Calculated properties

With r2SCAN+rVV10, we obtain for Hf-substituted perovskite BaZrO$_3$ (2 Hf on Zr sites per 8 formula units) (one quasi-random cell, stress-free, space group Cmcm) (remark: not checked against measurements; its symmetry isn't settled) an O-projected weight of the valence band edge of 0.99, a fraction of Zr character at the bottom of the conduction band of 0.78, a fraction of Hf character at the bottom of the conduction band of 0.11 and a fraction of Ba character at the bottom of the conduction band of 0.07.
Calculations on rock-salt BaO with 2 Mg for Ba in 16 formula units (one quasi-random cell, stress-free, space group Cm) with r2SCAN+rVV10 (remark: not checked against measurements) yield an O-projected weight of the valence band edge of 0.86, a Ba-projected weight of the valence band edge of 0.14, a fraction of Ba character at the bottom of the conduction band of 0.82 and a fraction of O character at the bottom of the conduction band of 0.17.